Calculated properties

Calculations on O substituting for F in HfTiF6 (Fm-3m) (16.7% O) with DFT-PBEsol yield a density of states within about 0.4 eV of the Fermi level of 0.298 states/eV per atom, a spin polarisation near the Fermi level of 91.00 %, a net spin moment of the cell of 1 μB and a largest spin moment on one atom of 0.675 μB.
With DFT-PBEsol, we obtain for a neutral S vacancy in Zr4C2SbS (P-6m2) (32-atom cell) a density of states within about 0.4 eV of the Fermi level of 0.412 states/eV per atom.